Computed values

compound  symmetry  system  theory  remark  result
wurtzite AlN  P63mc  S on N's site next to Ti on Al's site, in its lowest form at each charge  DD-r2SCAN  not checked against measurements  defect relaxation volume in charge state +1 at EF = E_VBM 16.0 Å3; relaxation volume in charge state +1 with the Fermi level at the conduction band minimum 23.0 Å3; slope of defect formation energy vs. (001) biaxial tensile strain, charge state +1, Fermi level at VBM -308 meV/%; lowest slope of formation energy vs. tensile strain among defect orientations, uniaxial stress along [100], charge +1, Fermi level at the valence band maximum -115 meV/%; formation energy change per unit tensile strain under [100] uniaxial stress, highest value over orientations, q = +1, EF at the valence band maximum -98 meV/%
platinum dialuminide  No. 225  Sc impurity, Δμi ≤ 0 and vacancy E_f ≥ 0 as the only bounds on the rich limits, no limits from other compounds  PBEsol on r2SCAN geometries  the same calculation in r2SCAN missed its lab check  activation energy for Al-vacancy-mediated diffusion at equilibrium under Pt-rich conditions, referenced to the most stable site 1.96 eV; activation energy for Al-vacancy-mediated diffusion at equilibrium under Al-rich conditions, referenced to the most stable site 3.26 eV
hydroxylated monoclinic HfO2(-111), with 2.3 terminal OH and 2.3 bridging OH per nm²  -  surface Hf atom (bonded to 6 O, and to O of the adsorbate; 1.5 Å below the adsorbate-free surface's top heavy atom; one of 2 alike) beside intact adsorbed Hf(OtBu)4, coverage 0.57 per nm²  PBEsol ΔSCF on r2SCAN+rVV10 geometries  its lab check passed, but had no case like this; its calibration, in a metal, may not carry over; less sure for a transition metal in a compound  BE(Hf 4f7/2) relative to E_vac of the surface prior to adsorption (single-line experimental calibration) 20.95 eV
amorphous oxide of In and Ga in the atomic ratio 3:1  -  In atom (bonded to 6 O at 2.13 to 2.27 Å), defect-free quenched configuration #8  HSE06 on r2SCAN geometries  such values missed their lab check, which had only other elements; a learned potential made the glass  ¹¹⁵In quadrupolar coupling constant C_Q -155 MHz
amorphous In-Ga-Zn oxide (In:Ga:Zn = 1:1:2)  -  Zn atom (bonded to 4 O at 1.90 to 2.05 Å) (the lower in coupling of 2 such), defect-free, quenched sample 7  HSE06 on r2SCAN geometries  such values missed their lab check; a learned potential made the glass  nuclear quadrupole coupling constant C_Q of ⁶⁷Zn -22.6 MHz
gas-phase transition state of Mo(CH₂CHCHCH₂)₂ + N₂O -> MoO(CH₂CHCHCH₂)₂ + N₂ (O transfer)  -  triplet pathway  ωB97X-D3(BJ)  -  imag. freq. (abs. value) 654 cm⁻¹; Mo–N bond length (additional bond between the reactants) 2.18 Å; Mayer bond order (MBO) of the additional Mo–N bond linking the reactants 0.32; net Hirshfeld charge on the first reactant moiety 0.28 e; Nα − Nβ on the first reactant fragment 1.02
clean Si-Co-Si trilayer-terminated CoSi₂(111)  -  Cl atom (in Cl3Nb; bonded to Nb) of reacted NbCl5 (split into Cl3Nb (on Co and Si) and 2 × Cl (on Si)), adsorbate coverage of 0.91 per nm²  r2SCAN on r2SCAN+rVV10 geometries  other products may be lower  net Bader charge of the chlorine atom in the ground state -0.54 e; QTAIM charge of Cl in the presence of the core hole, including the hole's charge 0.03 e; increase in the adsorbate's Bader electron population with the core hole (an overestimate of the charge transfer) 0.79
1T-HfSe₂ monolayer, free-standing, with one top-side Se point vacancy and one Hf atom  -  -  rev-vdW-DF2 on r2SCAN+rVV10 geometries  the same calculation in r2SCAN+rVV10 missed its lab check; may not be converged  transition-state energy relative to the isolated atom, for passage through the sheet -3.28 eV; saddle-point energy for permeation through the sheet, relative to an adatom on the pristine sheet 1.40 eV
In-Ga-Zn oxide (amorphous, 2:3:1 metal atomic ratio)  -  O atom (neighbours Ga at 1.96 Å (which has 5 O), Zn at 2.06 Å (5 O), In at 2.11 Å (5 O), In at 2.32 Å (5 O); 2.42 Å from the defect) at an O vacancy (charge +2; the missing O was bonded to 2 In, 1 Ga and 1 Zn; nearest metals In at 2.1 Å, Ga at 2.2 Å, In at 2.3 Å, Zn at 2.6 Å and In at 3.2 Å)  LAK ΔSCF on r2SCAN geometries  not checked against measurements; a learned potential made the glass; without the cell's charged background, about 0.2 eV higher per unit of positive charge  O 1s BE shift vs. mean O BE of the defect-free film 0.57 eV
Zr in place of one Ti atom 0.8 Å below the Si/Ti-terminated TiSi(210) surface  -  axes b < c < a  RPBE on rescaled rev-vdW-DF2 geometries  the same calculation in rev-vdW-DF2 missed its lab check on pure metals  substitution energy E_sub (Zr on the Ti site, elemental solid reference states) -0.21 eV; ΔE_seg (this site minus the equivalent site at 5.1 Å depth) -0.14 eV
4H-carborundum  -  complex of Mg substituting for Si and a Si-on-C antisite (MgSi–SiC), 4H polytype, charge -1, spin 1/2, on the quasi-cubic site of C and the quasi-cubic site of Si, about C3v symmetry, nucleus: Mg with 4 C at 2.03 to 2.41 Å and 4 Si at 2.40 to 2.64 Å, part of the defect, 2.4 Å from the atom with the most spin  HSE  the isotropic part lacks core polarization  isotropic HFCC of magnesium-25 3.40 MHz; b(²⁵Mg) = (A∥ − a)/2 -2.67 MHz
monoclinic ZrO2  P21/c  Se on O's site, on the O site with 4 Zr neighbours at a mean 2.21 Å, net spin 1 μB at charge +5 and 0 μB at charge +4  HSE  it has rearranged away from the named sites; one charge is never the lowest (negative U); an unsure charge correction; such values missed their lab check  reorganization energy in charge state +5, from the optimized geometry of charge state +4 0.81 eV; Huang–Rhys factor for lattice relaxation after the charge-state change +4 → +5, evaluated in charge state +5 21; ħω_eff, charge state q = +5, along the +5/+4 configuration coordinate 30 meV; reorganization energy in charge state +4, from the optimized geometry of charge state +5 0.93 eV; Huang–Rhys factor for lattice relaxation after the charge-state change +5 → +4, evaluated in charge state +4 23; ħω_eff, charge state q = +4, along the +5/+4 configuration coordinate 33 meV
gas-phase abstraction reaction of Br atoms with SiH(CH₃)₃ to give SiH(CH₂)(CH₃)₂ and HBr  -  -  ωB97X-D3(BJ)  -  length of the newly formed Br–H bond in the second product 1.42 Å; Br–H Mayer bond order in the second product (new bond) 0.99; Hirshfeld atomic charge of Br in the second reaction product -0.10 e
amorphous oxide of In and Zn in the atomic ratio 1:2  -  O atom (neighbours Zn at 1.97 Å (which has 4 O), Zn at 2.01 Å (4 O), In at 2.15 Å (6 O), Zn at 2.20 Å (4 O); 3.18 Å from the defect) at an O vacancy (charge 0; the missing O was bonded to 2 In and 2 Zn; nearest metals In at 1.7 Å, Zn at 2.1 Å, Zn at 2.4 Å, In at 2.6 Å and Zn at 3.2 Å)  r²SCAN  not checked against measurements; a learned potential made the glass; it may ionize in a larger cell; with the core hole its sign may differ  initial-state oxygen 1s core-electron binding energy minus its mean value in the film without defects 0.10 eV; initial-state O 1s core-level shift (CLS) from the same atom's binding energy in the pristine structure 0.22 eV
single W adatom on the Al(111) surface alloy with 25 at.% Sn in the outermost layer  -  -  GGA-PBEsol  not checked against measurements; a lower route may have been missed; the adatom is metastable, as it's lower once it enters or rearranges the surface; it may sink or react before it hops; the adatom is partly embedded, or the surface buckles under it; the added element's arrangement is assumed  Ea for hopping along the fast-diffusion direction 1.424 eV; adatom–substrate atom exchange barrier 0.424 eV
hexagonal lanthanum(III) oxide  No. 164  complex of F substituting for O and N substituting for O (FO–NO), charge -1, spin 1/2, on the O site with 6 La at a mean 2.73 Å and the O site with 4 La at a mean 2.39 Å, about Cs symmetry, nucleus: La with 1 N at 2.33 Å, 5 O at 2.35 to 2.89 Å and 1 F at 2.82 Å, 3.73 Å from the atom with the most spin, mean of 2 alike  DD-PBE0 on HSE06 geometries  this charge is never the stable one; the defect's images may have set the spin's place  integrated spin magnetization in the atom's Voronoi volume 0.043 electrons
reaction Ni(tmeda)* → Ni* + tmeda* on Si-terminated NiSi2(111) precovered with 5.2 Cl per nm²  -  1.15 nm² cell, tmeda: tetramethylethylenediamine  harmonic transition-state theory on optB88-vdW//rev-vdW-DF2  the same calculation in rev-vdW-DF2 missed its lab check on clean surfaces' barriers  log10 k_fwd (s⁻¹) at 200 °C 5.7; log10 k_fwd (s⁻¹) at 300 °C 7.1; log10 k_fwd (s⁻¹) at 400 °C 8.1; base-10 logarithm of the per-site reverse rate constant in s⁻¹ at 300 °C and unit coverages 9.3
near-interface V_O–F defect in the m-HfO₂(001)/a-SiO₂ stack  -  d = 0.8 Å from interface 2 into m-HfO₂  HSE  one site in one model  net spin moment, q = +1 0.00 μ_B; nearest-neighbor distance of the F atom, to Hf, charge state +1 2.032 Å; IAO charge on the fluorine atom (q = +1) -0.46 e
α-quartz germanium oxide  -  Nb substituting for Ge (NbGe)  DD-RSH-CAM  this method missed its lab check on levels  zero-phonon line energy E_ZPL for capture of a hole by the defect with charge 0 6.55 eV; relaxation energy for hole capture in charge state 0 1.38 eV; mean phonon energy of the q → q + 1 hole-capture transition with q = 0 92 meV; lower limit of the Huang-Rhys parameter for hole capture at q = 0 15.1; classical hole capture barrier (q = 0) 4.83 eV; peak photon energy emitted if hole capture by the 0 charge state is radiative 5.17 eV
α-quartz SiO2(0001) with 9.7 geminal silanols per nm²  -  etch step (*O)2SiF(OH) + HF(g) + H2O(g) → (*O)2SiF2 + H2O(g) + H2O(g) (HF replacing OH, with H2O as the proton's relay), 1.44 nm² cell  transition-state theory on r2SCAN+rVV10  this method missed its lab check on barriers; the products lie above the transition state  log10 of the forward rate constant (s⁻¹) at 25 °C, starting from the adsorbed reactant -1.1; log10 of the forward rate constant (s⁻¹) at 250 °C, starting from the adsorbed reactant 4.7; log10 of the forward rate constant (s⁻¹) at 600 °C, starting from the adsorbed reactant 7.8
intermetallic Al₃Hf  No. 139  freestanding 0.66-nm-thick (001)-oriented thin film, Al3Ti-type (D022), 3 atomic planes, Al-terminated top and bottom  PBEsol on rescaled r2SCAN geometries  not checked against measurements  excess energy with respect to bulk at 0 K with metallic aluminum as the reference for surplus atoms 0.426 eV/atom; nominal-area surface energy γ (0 K, excess atoms at the chemical potential of bulk Al metal) 1.34 J m⁻²
Zr(C2H5)Br3 adsorbed on Al-terminated D023-ZrAl3(110)  -  -  r2SCAN+rVV10//rev-vdW-DF2  the same calculation in rev-vdW-DF2 missed its lab check  formation energy relative to Zr(s), HBr(g), CH₄(g) and H₂(g) -5.58 eV
amorphous In-Ga-Zn oxide (In:Ga:Zn = 4:2:3)  -  O atom (bonded to 3 In; 3.41 Å from the defect) at an O vacancy (charge 0; the missing O was bonded to 2 In and 2 Zn; nearest metals Zn at 1.8 Å, In at 1.9 Å, Zn at 2.1 Å, In at 2.4 Å and Ga at 3.4 Å)  LAK on r2SCAN geometries  such values missed their lab check; a learned potential made the glass  C_Q(¹⁷O) 4.78 MHz
amorphous In-Ga-Zn oxide (In:Ga:Zn = 1:4:1)  -  In atom (bonded to 5 O at 2.06 to 2.20 Å), defect-free, quenched sample 3  HSE06 on r2SCAN geometries  such values missed their lab check, which had only other elements; a learned potential made the glass  ¹¹⁵In quadrupolar coupling constant C_Q 309 MHz
ferroelectric lithium metaniobate  -  Rh substituting for Nb (RhNb), atoms exchanged with reservoirs of the pure elements  HSE  a hybrid suits this metal reservoir poorly; not checked against measurements  formation energy for EF in the middle of the band gap 8.28 eV; defect charge state q (EF at midgap) -2 e; formation energy at the VBM for charge state +1 7.44 eV; formation energy at the VBM for charge state 0 9.08 eV; formation energy at the VBM for charge state -1 11.07 eV; formation energy at the VBM for charge state -2 13.41 eV
bare W(110)  -  Sn atom (bonded to 4 N, and to 3 W of the surface) of intact adsorbed Sn(NMe2)4, coverage 0.88 per nm²  r2SCAN ΔSCF on r2SCAN+rVV10 geometries  not checked against measurements; at best metastable, as a reacted form is lower  core-level Sn 3d5/2 binding-energy shift (relative to Sn bonded to 4 N in gaseous Sn(NMe2)4, after adding the adsorbate-free surface's work function) -1.07 eV; initial-state part of the Sn 3d5/2 shift (relative to Sn bonded to 4 N in gaseous Sn(NMe2)4, after adding the adsorbate-free surface's work function) 1.16 eV; final-state (screening) part of the Sn 3d5/2 shift (relative to Sn bonded to 4 N in gaseous Sn(NMe2)4, after adding the adsorbate-free surface's work function) -2.23 eV
interstitial Y in p-OSG (SiCOH), CH3/Si = 2/3  -  charge state +1, averaged over cells  r²SCAN  the glass is a bond-switching model; a saddle is unconfirmed  Q_Bader(Y) at the saddle point of the migration path 2.27 e; N↑ − N↓ at the saddle point of migration 0.0 μ_B; minimum Y–neighbour separation at the saddle point of the migration path 2.05 Å; transition-state strain energy of the glass matrix for migration 11.56 eV
H-terminated Si₀.₅Ge₀.₅(100)-(2×1) (one H per dimer atom)  -  adsorbed product of the step Si-H* + SiH3(NiPr2) → Si-SiH3* + HNiPr2, adsorbate coverage of 0.82 per nm²  r2SCAN on r2SCAN+rVV10 geometries  one random arrangement of the alloy; the product may have lower forms  E_vac(with adsorbate) − E_vac(without adsorbate) 0.02 eV
MoF6 adsorbed on Mo(321) precovered with 10.8 NH per nm²  -  1.11 nm² cell  rev-vdW-DF2  -  net atoms-in-molecules (AIM) charge of the adsorbate -1.23 e; Δφ on adsorption 2.48 eV; maximum harmonic vibrational wavenumber of the adsorbate 654 cm⁻¹
Si-N bond breaking by 2 HF (aqueous, Si3N4 cluster model Si(NH₂)F₂-NHSiH₃)  -  1 M pre-complexed etchant, +3 explicit H2O, associative route  ωB97M-V/SMD//B3LYP-D4  this method missed its lab check  E_elec(RC) rel. to isolated reactants -31.7 kJ mol⁻¹; electronic energy change from the separated reactants to the first transition state (forming the Si-F bond) -25.6 kJ mol⁻¹; ΔE_elec of the first intermediate (adduct) vs. separated reactants -116.5 kJ mol⁻¹; ΔEel of the second saddle point vs. separated reactants, Si-F forms and H transfer -92.9 kJ mol⁻¹; electronic energy of the adduct intermediate IM2 with respect to the separated reactants -130.7 kJ mol⁻¹; relative electronic energy of TS3 (transfer of 2 H, separated reactants = 0) -129.7 kJ mol⁻¹
P3̅m1 HfS₂ with N at 3.1×10²⁰ cm⁻³ on 1.04% of S sites  -  layered bulk, neutral dopants in a periodic supercell, undoped r2SCAN+rVV10 lattice parameters, without SOC  LAK on r2SCAN+rVV10 geometries  the same calculation in HSE06 missed its lab check  optical mass m_opt of the pristine host in the rigid-band approximation (RBA) at equivalent hole doping 0.835 m₀; unscreened plasma frequency ħω_p (rigid-band model of the undoped host, same hole density) 0.716 eV
interstitial O near the SiO₂ interfaces with the +c and −c polar faces of 4H-SiC (interface model 3)  -  0.3 Å into the 4H-SiC from interface 1, the Si face, (0001), of 4H-SiC against SiO2, bonded to 2 Si at charge 0, bonded to 2 Si at charge -2  r²SCAN  one site in one model; the defect moves or rebonds away from this site; its depth differs with its charge; the same calculation in HSE06 missed its lab check  spacing of the (q/q−1) and (q+1/q) charge transition levels, U_eff = ε(q/q−1) − ε(q+1/q), at q = -1 -0.42 eV